GaN (gallium nitride), Ga monovacancy, charge 0, spin 3/2, about C3v symmetry, nucleus: Ga with 4 N at 1.92 to 1.96 Å, 1.92 Å from the atom with the most spin, mean of 6 alike by PBEsol on HSE06 geometries (remark: the isotropic part lacks core polarization) => isotropic ⁶⁹Ga hyperfine coupling a -26.3 MHz, axial ⁶⁹Ga hyperfine coupling b (A∥ = a + 2b) -0.70 MHz